Ga$_4$In$_2$S$_3$Te$_3$ (Cm), 2D sheet, 1-layer-thick film by vdW-DF3-opt1 => theoretical band gap 1.3 eV
HfAu4Hg (C2/m) by WC => theoretical band gap 0.0 eV
Li$_3$AlGa$_2$O$_6$ (lithium aluminum gallium oxide) (Cm), (010) surface, 9.2 Å thick film by HSE12 => theoretical band gap 4.1 eV
K-Na-Bi compound K$_2$NaBi (P6$_3$/mmc) by LDA => theoretical band gap 0.0 eV
Pt-Cu-Al compound PtCuAl$_4$ (C2/m) by r2SCAN+SOC => theoretical band gap 0.0 eV
Ba$_2$CuGe$_2$O$_7$ (100) surface (P$\bar{4}$2$_1$m), 4.2 Å thick film by SOGGA => theoretical band gap 0.8 eV
Mg4NbPd5 (P4/mmm) by HSEsol => theoretical band gap 0.0 eV
CsKNa$_2$Se$_2$ (cesium potassium sodium selenide) (P2$_1$/m) by LAK => theoretical band gap 2.7 eV
ZrSe$_2$ (zirconium selenide) (Pca2$_1$), (100) surface, 10.0 Å thick film by HSE06@PBE => theoretical band gap 1.7 eV [measured: bulk ZrSe2 (P-3m1): band gap = 1.2 eV]
YPd$_4$Sb$_2$ (yttrium palladium antimonide) (P4$_2$/mnm) by rMS-RPBEl => theoretical band gap 0.0 eV
Nb-Pd-Zn compound NbPd$_6$Zn (P4/mmm) by PBEsol => theoretical band gap 0.0 eV
Sr2GeO4 (Fddd), (010) surface, 7.8 Å film by HSE06 => theoretical band gap 3.9 eV
Au-Ag-Zn compound Au$_2$AgZn (R$\bar{3}$m), (11$\bar{2}$0) surface, 5.8 Å thick film by LDA => theoretical band gap 0.0 eV
BaAgVTe$_3$ (barium silver vanadium telluride) (P2$_1$/m), (100) surface, 7.8 Å thick film by HSE06 => theoretical band gap 0.9 eV
AgCl (silver chloride) (P4$_2$/mnm), (110) surface, 17.5 Å thick film by OFR2 (remark: doubtful: the cells may differ in a second way, such as a distortion that only some of them made, so their differences needn't come from the stated change) => theoretical band gap 1.6 eV [measured: bulk AgCl (NaCl-type, Fm-3m): band gap = 3.25 eV (single crystal, indirect, optical absorption)]
RaCrS2, (001) film, about 9 Å thick (on the ordered crystal's own axes), with Se for the outermost S by HSE06 (remark: doubtful) => theoretical band gap 0.9 eV
Sc-Hf-Au compound ScHfAu$_4$ (P4/mmm) by HSE06 => theoretical band gap 0.0 eV
Hg-Sn-Bi compound HgSnBi$_2$, thin (11$\bar{2}$0)-oriented layer, approx. thickness: 9 Å, orientation: {110} (parent cubic basis), substitution: Mg for outermost Hg by HISS => theoretical band gap 0.0 eV
Ca-Sc-Ti-Pt compound CaScTiPt$_2$ (I$\bar{4}$m2) by LDA => theoretical band gap 0.0 eV
Zr-Ti-Pd compound ZrTiPd (P4/mmm) by HSE06 => theoretical band gap 0.0 eV
Ba8Te2SeSI4 (Immm) by LDA => theoretical band gap 0.0 eV
Ta$_{10}$Ge$_7$ (tantalum germanide) (P$\bar{3}$1m), (10$\bar{1}$0) surface, 13.4 Å thick film by PBEsol => theoretical band gap 0.0 eV
S$_2$Se$_4$Sn$_2$Zr (C2/m), 2D sheet, 1-layer-thick film by LDA => theoretical band gap 0.2 eV
CaLa$_2$O$_2$ (calcium lanthanum oxide), thin (101)-oriented layer, ~12 Å thick, indexed on the ordered crystal's axes by HSE06 => theoretical band gap 0.0 eV